First-principles data

ordered HgS0.5Se0.25Te0.25 (I-42m), As_Te center, sublattice concentration 1/4 by r²SCAN → lattice parameter a 6.102 Å, unit cell dimension c 12.38 Å, average distance from the dopant site to its 4 nearest neighbors 2.561 Å, volume change per atom -1.562 %
CaYPt2 (Fm-3m), Al substituting for Pt, 1 in 16 by GGA-PBEsol → electronic DOS in a window of about ±0.4 eV centered on the Fermi energy 0.465 states/eV per atom
MgNiP (P63/mmc), As substituting for P, 1 in 8 by GGA-PBEsol → electronic DOS in a window of about ±0.4 eV centered on the Fermi energy 0.478 states/eV per atom
Pd5Zn2Si (100) (Pbam), d_slab = 10.7 Å by HSE → computed band gap 0.00 eV